First-principles data

HSE06 hybrid DFT predicts that CrZnO2 (Cmmm) (remark: doubtful: it includes the strain energy of another functional's geometry) has a formation energy per atom of -1.6 eV/atom.
r2SCAN meta-GGA gives YAuSn2S4 (P2/m) a formation energy per atom of -0.8 eV/atom.
mBEEF gives Sn2Pt5 (P4/mmm) a formation energy per atom of -0.4 eV/atom.
HSE06 hybrid DFT gives Al2Pt4MnMo (P4mm) (remark: doubtful: it includes the strain energy of another functional's geometry) a formation energy per atom of -0.7 eV/atom.
SevenNet-l3i5 (machine-learned potential) predicts that PtCr3N (P-4m2) (remark: doubtful) has a formation energy per atom of -0.4 eV/atom.
r2SCAN-L predicts that Pt2RhAg5 (P3m1) (remark: doubtful: it includes the strain energy of another functional's geometry) has a formation energy per atom of 0.1 eV/atom.
PET-OMat-S (machine-learned potential) gives Cu2MoSe4 (Ama2) (remark: doubtful: it includes the strain energy of another functional's geometry) a formation energy per atom of -0.1 eV/atom.
PET-OMat-S (machine-learned potential) predicts that FeCoMn (Pnma) has a formation energy per atom of 0.0 eV/atom.